Simulation summary

According to PET-OMat-S (machine-learned potential), Co2Fe3 (C2/m) (-1% biaxial strain in the (010) plane) has an E_strain of 1.604 meV atom⁻¹ and an average in-plane stress (σxx + σyy)/2 (tensile > 0) of -2.286 GPa.
According to DFT-LDA, Ti2SiGe (Pmmm) (+3% biaxial strain in the (001) plane, other dimensions held) (remark: doubtful) has an E_strain of 27.94 meV atom⁻¹.
At the PBE+D3(BJ) level, MoNb2Se8W (Imm2) (+3% biaxial strain in the (010) plane) shows an E_strain of 21.83 meV atom⁻¹ and an average in-plane stress (σxx + σyy)/2 (tensile > 0) of 5.584 GPa.
At the DFT (PBE) level, ScTaO4 (scandium tantalate) (Cmc21) (+2.4% uniaxial strain along [100]) shows an E_strain of 3.767 meV atom⁻¹ and a uniaxial stress σ (positive in tension) of 4.212 GPa.
At the MACE-MPA-0 (machine-learned potential) level, GeN4SiZn2 (P21) (-3% uniaxial strain along [100]) shows an E_strain of 8.222 meV atom⁻¹ and a uniaxial stress σ (positive in tension) of -7.727 GPa.
At the MACE-MPA-0 (machine-learned potential) level, LaO8Ta2Y (P2) (+1% biaxial strain in the (010) plane) shows an E_strain of 2.303 meV atom⁻¹ and an average in-plane stress (σxx + σyy)/2 (tensile > 0) of 2.711 GPa.
At the SevenNet-0+D3(BJ) (machine-learned potential) level, GeO6Si2 (C2) (+1.5% biaxial strain in the (100) plane, other dimensions held) shows an E_strain of 1.783 meV atom⁻¹ and an average in-plane stress (σxx + σyy)/2 (tensile > 0) of 1.440 GPa.
According to PET-OMAD-S (machine-learned potential), B20 chromium monosilicide (+3% biaxial strain in the (001) plane, other dimensions held) has an E_strain of 28.52 meV atom⁻¹ and an average in-plane stress (σxx + σyy)/2 (tensile > 0) of 12.11 GPa.
According to DFT (PBE), an atomically thin sheet of Bi2Te3 (bismuth telluride) (-1% biaxial strain in its plane) has an E_strain of 1.475 meV atom⁻¹ and an avg. in-plane σ2D (tension > 0) of -0.694 N/m.
According to DFT (PBEsol), NbAs (niobium arsenide) (I41md) (-2% biaxial strain in the (001) plane) has an E_strain of 13.91 meV atom⁻¹ and an average in-plane stress (σxx + σyy)/2 (tensile > 0) of -6.471 GPa.
At the DFT (PBEsol) level, ordered Sn0.5Si0.5O2 (P21) (+1.8% shear strain between [100] and [010]) shows an E_strain of 0.289 meV atom⁻¹ and a tangential stress of 0.342 GPa.
At the PET-MAD-S 1.6 (machine-learned potential) level, W2Mo (P-3m1) (+3% biaxial strain in the (0001) plane) shows an E_strain of 34.63 meV atom⁻¹ and an average in-plane stress (σxx + σyy)/2 (tensile > 0) of 11.57 GPa.